Computed values

SevenNet-l3i5 (machine-learned potential) predicts that ScGeSe2I (I-4m2, No. 119) (-1.6% (001) biaxial strain) has a total energy per atom referenced to zero strain of 3.223 meV atom⁻¹ and an avg. in-plane stress (+ = tension) of -1.051 GPa.

r2SCAN meta-GGA predicts that TaCrP8 (C2) (-1% biaxial strain in the (001) plane) has a D(E) averaged from about 0.2 eV below to about 0.2 eV above E_F of 0.237 states/eV per atom.

PBE+U gives MnWO3F2 (Cmcm, No. 63) a net spin moment of 0.00 μB per atom.

DFT (PBE) gives rhenium ditelluride (Pa-3, No. 205) ((110) biaxial strain, ε_∥ = +1.6%, ε_⊥ = 0) a D(E) averaged from about 0.4 eV below to about 0.4 eV above E_F of 0.919 states/eV per atom, a spin polarization near the Fermi level of -40.20 %, a largest local magnetic moment (spin contribution) of 0.608 Bohr magnetons, a total energy per atom referenced to zero strain of 9.478 meV atom⁻¹ and an avg. in-plane stress (+ = tension) of 3.909 GPa.